Formula	Space group	System	Theory	Remark	Result
TaP (tantalum phosphide)	No. 109	free-standing wire, 0.65 nm across and running along [110],, 10 atoms/cell, cell formula Ta₅P₅	RPBE on rescaled r2SCAN geometries	partly reconstructed from the ideal cut	N(EF) 0.521 states/(eV atom)
bare amorphous InGaZnO4	-	surface O atom (bonded to 2 Ga, and to B of the adsorbate; 0.4 Å below the adsorbate-free surface's top heavy atom) beside intact adsorbed BCl3, coverage 0.86 per nm²	r2SCAN+rVV10	one small patch, and a learned potential made the glass; partly dissociated, with a bond stretched by over 18%; at best metastable, as a reacted form is lower	d_min(O–Ga) 1.88 Å; longest O–Ga bond length 2.04 Å; O–B(ads) bond length 1.41 Å
gas-phase reaction SnMe3Cl → SnMe2Cl + Me	-	-	ωB97M(2)//PBE0-D3(BJ)	-	bond dissociation enthalpy at 298 K 296.6 kJ/mol
monoclinic HfO₂ (1̄11) surface after fluorination (18.3 × 10¹⁴ F atoms/cm²)	-	O atom (bonded to Ru, and to Hf of the surface) of intact adsorbed RuO4, adsorbate coverage of 0.76 per nm²	r2SCAN ΔSCF on r2SCAN+rVV10 geometries	its lab check passed, but had no case like this; the surface is metastable, as it has a lower form; a bond of the surface opens; less sure, as electrons probably drifted into a level that the hole pulls down	O 1s core ionization energy (relative to the vacuum level of the surface with no adsorbate, calibrated using one experimental peak) 539.09 eV; O 1s chemical shift referenced to the substrate's own O 1s line 1.25 eV; O 1s final-state shift vs. the substrate line -0.16 eV
oxidative reaction of H₂O₂ with the Si–H bond of the silicon model cluster Si(SiH₃)F₂–H in aqueous medium	-	stepwise oxidative pathway, 1 M etchant, 3 added explicit waters	DLPNO-CCSD(T)/CBS//B3LYP-D4 plus ωB97M-V/SMD solvation	this method missed its lab check	G_rel of the reactant complex (RC) at 25 °C, with the infinitely separated reactants set to zero 30.3 kJ/mol; ΔG at 25 °C from the separated reactants to the first transition state (Si–O bond formation with hydrogen transfer) 47.5 kJ/mol; ΔGIM relative to the sum of the isolated reactants (adduct intermediate, T = 25 °C) 42.1 kJ/mol; free energy of the second transition state (H–O bond forming, Si–H and O–O bonds breaking, hydrogen transfer) with respect to the isolated reactants at 25 °C 94.4 kJ/mol; G(product complex) − G(separated reactants) at 25 °C -444.8 kJ/mol
elementary step Al(CH₃CH(CH₂)CH₃)3Br* → Al(CH₃CH(CH₂)CH₃)2Br* + CH₃CH(CH₂)CH₃* over the Al–Sc-terminated (111) surface of Al₃Sc	-	-	rev-vdW-DF2	this method missed its lab check	forward barrier Ea,fwd, referenced to the adsorbed reactant 0.59 eV
Co(0001) (clean surface)	-	reaction AlMe2(OiPr) → C5H12AlO* + H* (by C-H scission; AlMe2(OiPr) = isopropoxodimethylaluminium), supercell area 0.84 nm², p_gas = 10 Pa	transition-state theory on r2SCAN+rVV10	this method missed its lab check on sticking probabilities; assumes that the H is carried off; with estimated vibrations	log10(net TOF / s⁻¹) at 150 °C, without competing reactions 4.4; log10(net TOF / s⁻¹) at 250 °C, without competing reactions 4.3; log10(net TOF / s⁻¹) at 350 °C, without competing reactions 4.3; log10(net TOF / s⁻¹) at 450 °C, without competing reactions 4.3
acac-release step BH₂OC(CH₃)(CHC(CH₃)(O))* ⟶ acac* + BH₂* at the Rh(111) surface	-	acac: acetylacetonate	harmonic transition-state theory on RPBE//rev-vdW-DF2	the reactant is unbound in this method, so this means little	decadic logarithm of the forward rate coefficient in s⁻¹ at 200 °C 6.8; decadic logarithm of the forward rate coefficient in s⁻¹ at 300 °C 7.9; decadic logarithm of the forward rate coefficient in s⁻¹ at 400 °C 8.6
layered hexagonal (held flat) GaN with Sc on 8.33% of the cation sites	-	clamped to the wurtzite phase's (0001) plane at +1% biaxial strain, one quasi-random Ga44Sc4N48 cell	HSE06 on r2SCAN+rVV10 geometries	not checked against measurements	highest occupied level with respect to that of the wurtzite film, using the anions for alignment 0.47 eV; CBM relative to the wurtzite film's CBM (anion-aligned) 0.29 eV
cleavage of NH* to H* + N* on Mo(110) predosed to a coverage of 12.5 NH/nm²	-	surface cell area 1.12 nm²	harmonic transition-state theory on r2SCAN+rVV10//rev-vdW-DF2	the same calculation in rev-vdW-DF2 missed its lab check on clean surfaces' barriers	300 °C reverse rate constant per site at unit coverages, log10(k/s⁻¹) -1.0
initially bare Si0.5Ge0.5(100), with buckled dimers (p(2×2)), after adsorbing 6.5 F per nm²	-	1.23 nm² cell	r2SCAN+rVV10	a rebuilt layer, which a real surface needn't reach; one random arrangement of the alloy	initial-state mean Bader charge of the surface silicon atoms that go on to bond 1 added F 0.04 e; q_Si from Bader analysis, averaged over surface Si with 1 bonded added F, after modification 0.99 e; initial average length of the back bonds to germanium and silicon left intact by the modification, for surface silicon that binds 1 of the introduced fluorine atoms 2.380 Å; average length of intact back bonds to Ge and Si after modification, for surface Si bonded to 1 added F 2.401 Å
Li (lithium)	No. 225	-	DFT (r2SCAN)	not checked against measurements	AFS (sum of spin-up and spin-down) 31.8 Å⁻²; mean Fermi velocity vF 9.34 ×10⁵ m/s; N(EF) 0.471 states/(eV atom)
gaseous V(OH)⁺	-	quartet, cation of: hydroxovanadium	ωB97X-D3(BJ)	-	harmonic vibrational wavenumber (mode 1 of 3, in increasing order) 441 cm⁻¹; harmonic vibrational wavenumber (mode 2 of 3, in increasing order) 826 cm⁻¹; harmonic vibrational wavenumber (mode 3 of 3, in increasing order) 3852 cm⁻¹
amorphous In-Zn-O with In:Zn = 2:1	-	In atom (neighbours O at 2.08, 2.09, 2.14, 2.18 and 2.19 Å; nearest metal Zn at 3.07 Å; 4.25 Å from the defect) at interstitial H (charge 0; as H on metal; nearest metals Zn at 1.7 Å, In at 2.3 Å, Zn at 2.4 Å, Zn at 2.6 Å and In at 3.2 Å)	HSE06 on r2SCAN geometries	a learned potential made the glass; the structure isn't a minimum in HSE06; this method's Ga and In couplings were 30 to 70% too small in two measured radicals; the isotropic part lacks core polarization; this form is never the stable one in HSE06	¹¹⁵In Fermi contact hyperfine coupling -56.7 MHz; principal ¹¹⁵In hyperfine coupling constant of least magnitude -54.6 MHz; intermediate-magnitude principal value of the ¹¹⁵In hyperfine tensor -57.4 MHz; ¹¹⁵In hyperfine coupling tensor principal component (largest in magnitude) -58.1 MHz
gas-phase reaction Ta(NEt2)5 → TaH(NEt2)4 + EtN=CHMe	-	-	transition-state theory on r2SCAN-D4//PBE0-D3(BJ)	not checked against measurements	common logarithm of the unimolecular rate coefficient in the high-pressure limit (s⁻¹), 200 °C -3.9; common logarithm of the unimolecular rate coefficient in the high-pressure limit (s⁻¹), 300 °C -0.9; common logarithm of the unimolecular rate coefficient in the high-pressure limit (s⁻¹), 400 °C 1.3
3-atom W cluster on TiN(111), with a full layer of O in the places of the next N, and H on one O in three	-	no chemical reaction with the support	r2SCAN+rVV10	this method missed its lab check; rests on an intact structure that is metastable against reacting with the surface; an idealized termination; the flat form isn't level	energy of the heaped or upright form less the flat-lying form -0.01 eV
V_Ga close to the interface of amorphous HfO₂ deposited on amorphous InGa₃Zn₂O₈	-	depth in a-InGa₃Zn₂O₈ = 3.0 Å, relative to interface 1	hybrid DFT (HSE06)	one site in one model; the glass itself may hold the carrier; the defect moves or rebonds away from this site; includes a wider rearrangement of the stack; this method missed its lab check	(+3/+2) charge transition level above the VBM of amorphous InGa₃Zn₂O₈ 0.01 eV
a free-standing (100) film of 6 cation layers cut from polar orthorhombic (Pca21) Hf0.5Zr0.5O2	-	polar axis c, Hf and Zr in alternate planes, 1×2 cell, bare, doped with 1 La for Hf and 1 interstitial H per 51 Å² cell, dopants in the outermost cation layer at the face with the lower vacuum level before doping	r2SCAN on r2SCAN+rVV10 geometries	not checked against measurements; the doped film is only metastable	doping reaction energy (reactants: H₂O and hexagonal La₂O₃, by-product: monoclinic HfO₂) -1.915 eV per La; vacuum-level offset relative to its undoped value (high-E_vac face minus low-E_vac face, labelled prior to doping) 1.00 eV
an O vacancy near the interface of amorphous Al2O3 on amorphous InGaZn4O7	-	1.4 Å into the amorphous InGaZn4O7 from interface 2, total charge 0, reaction: the O vacancy + H2 → 2 H on its cations	DFT (r2SCAN)	one path at one site in one model; the reactants have a lower arrangement; not checked against measurements	activation energy of the forward reaction 0.53 eV; energy difference between final and initial states, E_f − Ei -0.69 eV
amorphous phase of In-Ga-Zn-O with 2:1:2 cation stoichiometry	-	In atom (bonded to 5 O; 2.60 Å from the defect) at interstitial H (charge +1; as a hydroxyl; nearest metals In at 2.6 Å, Zn at 2.7 Å, In at 2.7 Å, In at 2.7 Å and In at 2.8 Å)	HSE06 on r2SCAN geometries	such values missed their lab check, which had only other elements; a learned potential made the glass	quadrupole coupling constant C_Q of ¹¹⁵In -164 MHz
gaseous SnF2Br2	-	name: dibromodifluorotin	binary-encounter-Bethe (BEB) theory on Hartree-Fock orbitals with an ωB97M-V threshold	not checked against measurements	peak value of the total electron ionisation cross-section Q_ion 11.4 Å²; electron energy at which the ionization cross section peaks 78 eV
4H-silicon carbide	-	molybdenum in an interstitial position (Moᵢ), net magnetization 3 μB (q = +3), 2 μB (q = +2)	DD-r2SCAN	the spin is unsure	ΔQ (+3/+2) 0.95 amu^½ Å; largest atom displacement on changing charge state, +3/+2 0.07 Å
polar orthorhombic (Pca21) HfO2 with Gd on 12.5% of the cation sites, Ti on 6.25% of the cation sites and compensating vacancies on 3.12% of the O sites	-	stress-free, one quasi-random Hf26Gd4Ti2O62 cell, uniform polarization reversal with the polar and spacer layers swapping roles	DFT-PBEsol	the same calculation in r2SCAN+rVV10 missed its lab check; the polar phase is strongly distorted; real films switch at far lower fields	intrinsic coercive field for forward switching, from the steepest slope of the energy path 16.2 MV/cm; backward intrinsic coercive field (maximum-slope estimate from the switching path) 2.5 MV/cm
amorphous SiO₂ with a surface Si-CH₃ density of 4.1 nm⁻²	-	surface C atom (bonded to 3 H, and to F of the adsorbate; 2.6 Å below the adsorbate-free surface's top heavy atom) beside reacted F2 (split into F (on Si) and CH3F (with CH3 from the slab, with no bond to the surface)), adsorbate coverage of 0.69 per nm²	r2SCAN on r2SCAN+rVV10 geometries	one small patch, and a learned potential made the glass; other products may be lower	atoms-in-molecules (AIM) charge on C in the ground state 0.52 e; final-state partial charge on C from Bader analysis, including the charge of the core hole -0.46 e
Cu_Hf in free-standing monolayer 1T-HfS₂	-	-	hybrid DFT (HSE06)	a lower bound, as the guest's own compounds aren't counted; not checked against measurements	energy of formation when neutral, hafnium-rich, taking copper from its fcc crystal 6.89 eV; energy of formation when neutral, sulfur-rich, taking copper from its fcc crystal 1.58 eV
a-In-Ga-Zn-O (In:Ga:Zn = 5:1:6) containing an O_i defect	-	site forming a peroxide in charge state 0, one O bonded to Ga (1.88 Å) and Zn (1.98 Å), the other to two Zn (1.98 and 2.01 Å), Fermi level at the CBM, relative to ½O₂	DD-PBE0	a learned potential made the glass; not checked against measurements, and a related check on crystals missed; one site in one model	formation energy in charge state 0 0.61 eV
ScAl7N8	Cm	Mo on Sc's site, an ordered alloy	r2SCAN with HSE06 band edges	less sure for a partly filled d or f shell; the host's gap may be too narrow	charge-state transition level (2+/+) referenced to the VBM 2.09 eV; charge-state transition level (2+/+) under the CBM 3.26 eV; charge-state transition level (+/0) referenced to the VBM 4.09 eV; charge-state transition level (+/0) under the CBM 1.26 eV
amorphous phase of In-Ga-Zn-O with 2:1:1 cation stoichiometry	-	In atom (neighbours O at 1.97, 2.04, 2.07 and 2.23 Å; nearest metal In at 3.16 Å; 2.47 Å from the defect) at an O vacancy (charge +2; the missing O was bonded to 2 In and 1 Zn; nearest metals In at 2.5 Å, In at 2.5 Å, Zn at 2.6 Å, Ga at 2.7 Å and Ga at 3.4 Å)	LAK on r2SCAN geometries	such values missed their lab check, which had only other elements; a learned potential made the glass	quadrupole coupling constant C_Q of ¹¹⁵In 459 MHz; quadrupolar asymmetry 0.88
clean β-Si₃N₄(0001) slab	-	surface N atom (bonded to 2 Si, and to Si of the adsorbate; 0.1 Å below the adsorbate-free surface's top heavy atom) beside the adsorbed product of the step SiMe3(NMe2) → SiMe3* + NMe2*, adsorbate coverage of 0.67 per nm²	r2SCAN+rVV10	the surface is metastable, as it has a lower form; the product may have lower forms	d_min(N–Si) 1.74 Å; longest N–Si bond length 1.76 Å; N–Si(ads) bond length 1.79 Å
Si3Ge (P-4m2) with In on 1.04% of the Si sites (3.8×10²⁰ cm⁻³)	-	ordered alloy, periodic array of neutral dopants, site beside 2 Si and 2 Ge, at the undoped r2SCAN lattice, site symmetry mm2, no spin-orbit coupling	TASK on r2SCAN geometries	the same calculation in HSE06 missed its lab check; another form is close in energy, and other methods may prefer it	calculated dopant-induced band-gap change ΔEg between host-derived band edges -0.109 eV
monoclinic HfO₂ of space group P21/c doped with Nb at a 12.5% cation-site fraction and N at a 6.25% anion-site fraction	-	σ = 0, single SQS configuration, Hf₂₈Nb₄O₆₀N₄	DFT (LDA)	not checked against measurements	relative energy with respect to the ferroelectric Pca2_1 phase -61.6 meV per formula unit
LuNi	Pnma	r2SCAN structure, axes b < c < a	LAK	-	G/A (ballistic) across (111) 0.579 ×10¹⁵ S/m²